Computed values

| crystal | space group | system | method | remark | result |
|---|---|---|---|---|---|
| Ag3BiGa2Se6 | I-4 | - | PET-MAD-S 1.6 (machine-learned potential) | without LO-TO splitting | ω_max(Γ) 238 cm⁻¹ |
| BaZnCu2P2 | P-3m1 | - | r²SCAN | - | mass density 6.025 g/cm3; average nearest-neighbor distance ⟨d_NN⟩ 2.568 Å; cell parameter a 4.061 Å; lattice parameter c 7.561 Å; mean distance d_avg of the 12 nearest atoms from the Zn site 2.708 Å |
| Zn3CuSe4 | P-43m | - | GGA-PBEsol | - | ΔH_f -0.49 eV/atom |
| Sc4IrCu3 | I4/mmm | I4/mmm order with 42% unlike pairs | PET-MAD-S 1.6 (machine-learned potential) | - | ΔH_f -0.51 eV/atom |
| Ti2Ag3 | Cmcm | - | GGA-PBEsol | - | electronic density of states near the Fermi level (within about 0.2 eV) 0.673 states/eV per atom; spin polarization ratio near the Fermi energy 16.82 %; max. atomic spin moment m_s 0.804 Bohr magnetons |
| Pd5RhCo10 | C222 | - | GGA-PBEsol | - | average volume per atom 12.1 Å³ per atom |
| Mg3GaSn4 | Pmmm | (001)-plane biaxial strain: -0.5% | LDA | - | electronic density of states near the Fermi level (within about 0.2 eV) 0.433 states/eV per atom |
| MgGaScSe2STe | P1 | - | HSE | - | theoretical minimum direct band gap 2.437 eV; hole eff. mass (directional harmonic avg.) 1.002 m_e |